| Formula | Symmetry | Case | Theory | Remark | Result |
|---|---|---|---|---|---|
| hexagonal Laves phase Be2Re | - | structure optimized with r2SCAN | HSE06 + Boltzmann transport with a constant mean free path | the same calculation in r2SCAN missed its lab check | Hall carrier concentration nH at 295 K (from the magnitude of the mean RH) 10.0 ×10²² cm⁻³; ratio of Hall mobility to mean free path (in nm) at 295 K 0.657 cm²/Vs |
| ScHCl | R-3m | structure optimized with r2SCAN | PBEsol + Boltzmann transport with a constant mean free path | the same calculation in r2SCAN missed its lab check; without dispersion, so weakly bound layers or chains may lie too far apart; so anisotropic that a polycrystal's value can lie far from the mean; numerically unsure, as it hardly conducts in one direction | Hall carrier concentration nH at 295 K (from the magnitude of the mean RH) 0.135 ×10²² cm⁻³ |
| AuCd-type IrMo | - | relaxed using the r2SCAN functional, b the shortest axis and c the longest | r²SCAN + Boltzmann transport with a constant mean free path | this method missed its lab check | Hall carrier concentration nH at 295 K (from the magnitude of the mean RH) 4.48 ×10²² cm⁻³; ratio of Hall mobility to mean free path (in nm) at 295 K 2.04 cm²/Vs |
| rock salt LaSb | - | structure optimized with r2SCAN | HSE06 + Boltzmann transport with a constant mean free path | the same calculation in r2SCAN missed its lab check; without dispersion, so weakly bound layers or chains may lie too far apart; its Fermi surface is small, so slight doping could change this greatly | Hall carrier concentration nH at 295 K (from the magnitude of the mean RH) 0.130 ×10²² cm⁻³; ratio of Hall mobility to mean free path (in nm) at 295 K 2.40 cm²/Vs |
| Sn2Cu5S7 | C2 | r2SCAN-relaxed structure, b < c < a | HSE06 + Boltzmann transport with a constant mean free path | the same calculation in r2SCAN missed its lab check | Hall carrier concentration nH at 295 K (from the magnitude of the mean RH) 0.495 ×10²² cm⁻³; ratio of Hall mobility to mean free path (in nm) at 295 K 3.43 cm²/Vs |
| GaRh5Sc2B2 | P4/mbm | structure optimized with r2SCAN | PBEsol + Boltzmann transport with a constant mean free path | the same calculation in r2SCAN missed its lab check; so anisotropic that a polycrystal's value can lie far from the mean | Hall carrier concentration nH at 295 K (from the magnitude of the mean RH) 0.478 ×10²² cm⁻³; ratio of Hall mobility to mean free path (in nm) at 295 K 4.56 cm²/Vs |
| TiSb2 | I4/mcm | structure optimized with r2SCAN | r²SCAN + Boltzmann transport with a constant mean free path | this method missed its lab check | Hall carrier concentration nH at 295 K (from the magnitude of the mean RH) 0.152 ×10²² cm⁻³; ratio of Hall mobility to mean free path (in nm) at 295 K 5.63 cm²/Vs |
| TaPt3 | Pmmn | r2SCAN structure, axes a < c < b | HSE06 + Boltzmann transport with a constant mean free path | the same calculation in r2SCAN missed its lab check; so anisotropic that a polycrystal's value can lie far from the mean | Hall carrier concentration nH at 295 K (from the magnitude of the mean RH) 3.17 ×10²² cm⁻³; ratio of Hall mobility to mean free path (in nm) at 295 K 1.17 cm²/Vs |
| Pt5Ti3 | Ibam | structure optimized with r2SCAN, axes chosen so that b > c > a | r²SCAN + spin-orbit coupling + Boltzmann transport with a constant mean free path | the same calculation in r2SCAN missed its lab check | Hall carrier concentration nH at 295 K (from the magnitude of the mean RH) 2.29 ×10²² cm⁻³; ratio of Hall mobility to mean free path (in nm) at 295 K 1.11 cm²/Vs |
| trigonal Bi2Pt | P31m | structure optimized with r2SCAN | LAK + Boltzmann transport with a constant mean free path | the same calculation in r2SCAN missed its lab check; without dispersion, so weakly bound layers or chains may lie too far apart | Hall carrier concentration nH at 295 K (from the magnitude of the mean RH) 0.850 ×10²² cm⁻³; ratio of Hall mobility to mean free path (in nm) at 295 K 2.54 cm²/Vs |
| BaSi2 | P6/mmm | r2SCAN structure | HSE06 + Boltzmann transport with a constant mean free path | the same calculation in r2SCAN missed its lab check; the lattice has imaginary phonons at 295 K in one or more functionals; so anisotropic that a polycrystal's value can lie far from the mean | Hall carrier concentration nH at 295 K (from the magnitude of the mean RH) 12.5 ×10²² cm⁻³; ratio of Hall mobility to mean free path (in nm) at 295 K 0.393 cm²/Vs |
| TaTe4 | P4/mcc | r2SCAN structure | r²SCAN + spin-orbit coupling + Boltzmann transport with a constant mean free path | the same calculation in r2SCAN missed its lab check; without dispersion, so weakly bound layers or chains may lie too far apart; so anisotropic that a polycrystal's value can lie far from the mean | Hall carrier concentration nH at 295 K (from the magnitude of the mean RH) 0.428 ×10²² cm⁻³; ratio of Hall mobility to mean free path (in nm) at 295 K 3.42 cm²/Vs |